DFT results

cubic Si5C3 (P-43m, no. 215) by SCAN -> theoretical band gap 0.00 eV